Computed values

| compound | functional | remark | energy barrier for the surface reaction from the adsorbed initial state [eV] |
|---|---|---|---|
| the reaction CH3C(C)CHC(CH3)CO* → CH3C(C)CHCCH3* + CO* on Ru(0001) | r2SCAN+rVV10//rev-vdW-DF2 | the same calculation in rev-vdW-DF2 missed its lab check | 1.15 |